Calculated properties

With rev-vdW-DF2, we obtain for PHF2 in P2_12_12_1 an average volume per atom of 12.9 Å³/atom. With AM05, we obtain for ordered Mg0.75Zn0.25O in Cm (remark: doubtful: it includes the strain energy of another functional's geometry) an E_f of -2.26 eV per atom. With PBEsol, we obtain for CaF2-type CoSi2 an electronic DOS in a window of about ±0.2 eV centered on the Fermi energy of 0.337 states/eV per atom and a ⟨v_F⟩ of 7.629 10⁵ m/s. Calculations on Ti2IrCu in P4/mmm with optB86b-vdW (remark: doubtful: it includes the strain energy of another functional's geometry) yield an E_f of -0.49 eV per atom. As measured, unstrained RbBr (Fm-3m) has an electronic permittivity of 2.33 and a refractive index of 1.525 (at 10000 nm). Calculations on RbBr in Pm-3m (-1% biaxial strain parallel to (001)) with LDA yield a relative permittivity ε_r (electronic contribution, averaged over directions) of 3.196, a direction-averaged n(0) of 1.788 and an extraordinary minus ordinary refractive index of 0.003. Calculations on WPbS2Se2 in P3m1 with r2SCAN+rVV10 yield an electronic DOS in a window of about ±0.2 eV centered on the Fermi energy of 0.551 states/eV per atom. With PBE, we obtain for PtNiGe in I-4m2 (-2.25% biaxial strain parallel to (001)) a (001) out-of-plane strain of 3.655 %. With MACE-MPA-0 (machine-learned potential), we obtain for Ta3SnTe6 in P63/mcm an E_f of -0.27 eV per atom.